NiScPa2S5 in Cmc21 by r²SCAN => plasma frequency 1.47 eV, rms Fermi velocity 1.87 ×10⁵ m/s, resistivity times mean free path 46.3 ×10⁻¹⁶ Ω m², lowest plasma frequency 0.58 eV, highest plasma frequency 2.19 eV, resistivity times mean free path along best axis 21.9 ×10⁻¹⁶ Ω m²
HfZr6Nb in No. 38 by r²SCAN => plasma frequency 3.01 eV, rms Fermi velocity 3.08 ×10⁵ m/s, resistivity times mean free path 18.3 ×10⁻¹⁶ Ω m², lowest plasma frequency 2.37 eV, highest plasma frequency 3.28 eV, resistivity times mean free path along best axis 15.0 ×10⁻¹⁶ Ω m²
Ba2Pd6CuSb in No. 12 by r²SCAN => plasma frequency 2.50 eV, rms Fermi velocity 4.04 ×10⁵ m/s, resistivity times mean free path 33.1 ×10⁻¹⁶ Ω m², lowest plasma frequency 2.03 eV, highest plasma frequency 2.75 eV, resistivity times mean free path along best axis 28.4 ×10⁻¹⁶ Ω m²
PdPtCu2 in P4/mmm by r²SCAN => plasma frequency 6.58 eV, rms Fermi velocity 5.78 ×10⁵ m/s, resistivity times mean free path 7.88 ×10⁻¹⁶ Ω m², lowest plasma frequency 6.55 eV, highest plasma frequency 6.59 eV, resistivity times mean free path along best axis 7.51 ×10⁻¹⁶ Ω m²
NpAm2N4 in Pbam by r²SCAN => plasma frequency 0.36 eV, rms Fermi velocity 0.67 ×10⁵ m/s, resistivity times mean free path 271 ×10⁻¹⁶ Ω m², lowest plasma frequency 0.10 eV, highest plasma frequency 0.47 eV, resistivity times mean free path along best axis 170 ×10⁻¹⁶ Ω m²
HfPd12In3 in No. 123 by r²SCAN => plasma frequency 3.55 eV, rms Fermi velocity 3.63 ×10⁵ m/s, resistivity times mean free path 16.9 ×10⁻¹⁶ Ω m², lowest plasma frequency 2.20 eV, highest plasma frequency 4.06 eV, resistivity times mean free path along best axis 13.8 ×10⁻¹⁶ Ω m²
Pd7Cu2 in P-31m by r²SCAN => plasma frequency 5.43 eV, rms Fermi velocity 3.55 ×10⁵ m/s, resistivity times mean free path 7.55 ×10⁻¹⁶ Ω m², lowest plasma frequency 5.15 eV, highest plasma frequency 5.57 eV, resistivity times mean free path along best axis 7.18 ×10⁻¹⁶ Ω m²
Ti2S3 in No. 148 by r²SCAN => plasma frequency 2.64 eV, rms Fermi velocity 2.85 ×10⁵ m/s, resistivity times mean free path 21.0 ×10⁻¹⁶ Ω m², lowest plasma frequency 1.27 eV, highest plasma frequency 3.11 eV, resistivity times mean free path along best axis 15.5 ×10⁻¹⁶ Ω m²
AgGa2Al in P3m1 by r²SCAN => plasma frequency 9.53 eV, rms Fermi velocity 13.0 ×10⁵ m/s, resistivity times mean free path 7.46 ×10⁻¹⁶ Ω m², lowest plasma frequency 9.27 eV, highest plasma frequency 9.66 eV, resistivity times mean free path along best axis 7.12 ×10⁻¹⁶ Ω m²
RuIr3Si2 in Pmc21 by r²SCAN => plasma frequency 2.93 eV, rms Fermi velocity 3.27 ×10⁵ m/s, resistivity times mean free path 20.3 ×10⁻¹⁶ Ω m², lowest plasma frequency 2.72 eV, highest plasma frequency 3.25 eV, resistivity times mean free path along best axis 16.7 ×10⁻¹⁶ Ω m²
Cs3Na2ScF9 in No. 164 by r²SCAN => plasma frequency 0.54 eV, rms Fermi velocity 0.72 ×10⁵ m/s, resistivity times mean free path 141 ×10⁻¹⁶ Ω m², lowest plasma frequency 0.05 eV, highest plasma frequency 0.66 eV, resistivity times mean free path along best axis 94.1 ×10⁻¹⁶ Ω m²
MgVPd14 in No. 123 by r²SCAN => plasma frequency 4.05 eV, rms Fermi velocity 3.04 ×10⁵ m/s, resistivity times mean free path 11.2 ×10⁻¹⁶ Ω m², lowest plasma frequency 3.57 eV, highest plasma frequency 4.28 eV, resistivity times mean free path along best axis 10.1 ×10⁻¹⁶ Ω m²
HfRhCu in No. 63 by r²SCAN => plasma frequency 4.15 eV, rms Fermi velocity 4.03 ×10⁵ m/s, resistivity times mean free path 13.0 ×10⁻¹⁶ Ω m², lowest plasma frequency 3.71 eV, highest plasma frequency 4.58 eV, resistivity times mean free path along best axis 11.6 ×10⁻¹⁶ Ω m²
Mn7SnN2 in No. 123 by r²SCAN => plasma frequency 3.30 eV, rms Fermi velocity 3.47 ×10⁵ m/s, resistivity times mean free path 16.7 ×10⁻¹⁶ Ω m², lowest plasma frequency 3.24 eV, highest plasma frequency 3.33 eV, resistivity times mean free path along best axis 15.6 ×10⁻¹⁶ Ω m²
Sc2InSi in No. 38 by r²SCAN => plasma frequency 3.56 eV, rms Fermi velocity 3.91 ×10⁵ m/s, resistivity times mean free path 15.8 ×10⁻¹⁶ Ω m², lowest plasma frequency 2.35 eV, highest plasma frequency 4.77 eV, resistivity times mean free path along best axis 8.76 ×10⁻¹⁶ Ω m²
MgPtAuZn in No. 216 by r²SCAN => plasma frequency 8.41 eV, rms Fermi velocity 12.1 ×10⁵ m/s, resistivity times mean free path 8.48 ×10⁻¹⁶ Ω m²